Simulation summary

[SCAN] tetragonal Ba2ZrSnO6 in P4/mmm, tetragonal: mean electron mass = 0.32 m_e
[r2SCAN+rVV10] monoclinic OsS2I12 in C2/m, monoclinic (remark: doubtful: the gap is so narrow that the bands may be inverted): mean electron mass = 0.98 m_e
[HSE] SnClI in Pnma: mean electron mass = 0.47 m_e
[SCAN] rhombohedral LiNO3 in R-3c, rhombohedral, +1.5% uniaxial strain along [1-100], other dimensions held: mean electron mass = 4.21 m_e
[HSE] monoclinic CsScSe2 in C2/c, monoclinic: mean electron mass = 1.36 m_e
[rev-vdW-DF2] tetragonal OsO4 in I-42m, tetragonal, at 2 GPa: mean electron mass = 1.75 m_e
[SCAN] monoclinic Ca2BiNbO6 in C2/m, monoclinic: mean electron mass = 0.46 m_e
[LAK] tetragonal KBaAgHfS4 in P-42c, tetragonal: mean electron mass = 1.10 m_e
[r²SCAN] HgZn3S4 in P3m1, +1% biaxial strain in the (0001) plane: mean electron mass = 0.16 m_e
[GGA-PBEsol] orthorhombic AgCa2GaS4 in Pmn21, orthorhombic: mean electron mass = 0.27 m_e
[HSE] MgB4 in Pnma: mean electron mass = 0.44 m_e
[r2SCAN+D3(BJ)] monoclinic C2H7NS in Cc, monoclinic: mean electron mass = 1.24 m_e
[mBJ] hexagonal TiSiC2 in P63mc, hexagonal, -1.5% uniaxial strain along [11-20]: mean electron mass = 0.82 m_e
[rev-vdW-DF2] beta-TeO2, -4.5% biaxial strain in the (001) plane, other dimensions held: mean electron mass = 0.42 m_e
[r²SCAN] trigonal S in P3221, trigonal, +4.5% biaxial strain in the (11-20) plane (remark: doubtful): mean electron mass = 0.69 m_e
[GGA-PBEsol] trigonal Pb2CdBeTe4 in P3m1, trigonal: mean electron mass = 0.56 m_e
[PBEsol+D3(BJ)] trigonal MgCdS2 in P3m1, trigonal, -1% biaxial strain in the (10-10) plane: mean electron mass = 0.18 m_e
[HSE] monoclinic Cs2H2Te in C2/c, monoclinic: mean electron mass = 0.57 m_e
[HSE] orthorhombic LaYO3 in Imma, orthorhombic: mean electron mass = 0.68 m_e
[r2SCAN+rVV10] cubic LiLuRhSb in F-43m, cubic, on the lattice of LiScRhSb: mean electron mass = 0.37 m_e
[HSE] hexagonal MoWN4 in P-6m2, hexagonal, +1% biaxial strain in the (11-20) plane: mean electron mass = 0.56 m_e
[GGA-PBEsol] monoclinic Hf2NbVO8F2 in Cm, monoclinic, at 2 GPa (remark: doubtful): mean electron mass = 2.17 m_e
[PBEsol+D3(BJ)] Cs2I3Br in C2/m (remark: doubtful): mean electron mass = 0.83 m_e
[r²SCAN] trigonal SrNiSO6 in P312, trigonal: mean electron mass = 2.90 m_e